Simulation summary

monoclinic Y2Pd2Ag3 in C2/m, #12 by r²SCAN => width of the hyperbolic region 0.00 eV, mean imaginary part of the interband dielectric function from 800 to 2500 nm 30
orthorhombic ScMg2In in Cmcm, #63 by r²SCAN => width of the hyperbolic region 0.00 eV, mean imaginary part of the interband dielectric function from 800 to 2500 nm 30
monoclinic Mg8Rh2Cu in C2/m, #12 by r²SCAN => width of the hyperbolic region 0.00 eV, mean imaginary part of the interband dielectric function from 800 to 2500 nm 40
rhombohedral La8P3Te4S in R-3m, #166 by r2SCAN+rVV10 => width of the hyperbolic region 0.25 eV, mean imaginary part of the interband dielectric function from 800 to 2500 nm 11
rhombohedral SrRhInSn in R3m, #160 by r²SCAN => width of the hyperbolic region 0.00 eV, mean imaginary part of the interband dielectric function from 800 to 2500 nm 21
tetragonal BaPd4BiP2 in P4/mmm, #123 by r²SCAN => width of the hyperbolic region 0.00 eV, mean imaginary part of the interband dielectric function from 800 to 2500 nm 23
tetragonal NbB2 in I41/amd, #141 by r²SCAN => width of the hyperbolic region 0.00 eV, mean imaginary part of the interband dielectric function from 800 to 2500 nm 47
trigonal BaScOsO6 in P312, #149 by r²SCAN => width of the hyperbolic region 0.00 eV, mean imaginary part of the interband dielectric function from 800 to 2500 nm 0.48